DFT results

Mo at the Σ5 (210)/[001] symmetric tilt GB in body-centred cubic W, one segregated atom for every 0.90 nm² of boundary | r2SCAN (remark: not checked against measurements) | free-surface segregation energy from a substitutional site in bulk W (negative if bound) (solute at its most stable site on either fracture surface) -0.56 eV